monoclinic NbVWSe$_8$ (niobium vanadium tungsten selenide) in Cm / GGA-PBEsol / mean distance from the Se site to its first shell of neighbours: 2.506 Å
In2GaAlSe6 in Cm / GGA-PBE / mean distance from the Se site to its first shell of neighbours: 2.612 Å
monoclinic FePSe$_3$ in C2/m / rev-vdW-DF2 / mean distance from the Se site to its first shell of neighbours: 2.351 Å
monoclinic Cr$_3$Se$_4$ in C2/m / GGA-PBE / mean distance from the Se site to its first shell of neighbours: 2.587 Å
monoclinic Nb$_2$Se$_5$ (niobium selenide) in C2/m / GGA-PBEsol / mean distance from the Se site to its first shell of neighbours: 2.514 Å
ZnSnSe2 in Pm / GGA-PBEsol / mean distance from the Se site to its first shell of neighbours: 2.618 Å
monoclinic Sr$_2$MgB$_2$Se$_6$ in C2/m / GGA-PBEsol / mean distance from the Se site to its first shell of neighbours: 1.942 Å
monoclinic Sn$_7$ZnSe$_8$ (tin zinc selenide) in Cm / rev-vdW-DF2 / mean distance from the Se site to its first shell of neighbours: 2.892 Å
monoclinic zirconium diselenide in P2$_1$/c / GGA-PBEsol / mean distance from the Se site to its first shell of neighbours: 2.725 Å